Simulation summary

crystal	symmetry	method	remark	result
stack with a mixed oxide of lithium (50%) and scandium (50%) between amorphous SiO2 and amorphous HfO2	-	DFT-r2SCAN	a learned potential made the glass	threshold voltage shift ΔV_th -0.654 V; added thickness 1.52 Å; formation energy E_f per cation (crystalline oxide reference) -0.225 eV
rhombohedral RbLuO2(0001)/tetragonal BaCu2O2(100)	-	r2SCAN+rVV10 with HSE06 band edges	-	VBO (RbLuO2 relative to BaCu2O2) 1.54 eV; CBO (RbLuO2 relative to BaCu2O2) 4.13 eV
Cr4Al	I4/m	DFT-r2SCAN	-	volume 13.2 A^3/atom
Pnma TiSi(001) on Pmn21 Cu2CdSiS4(010)	-	r2SCAN+rVV10	-	shortest film–substrate distance 2.50 Å; potential step due to the interface dipole -0.647 eV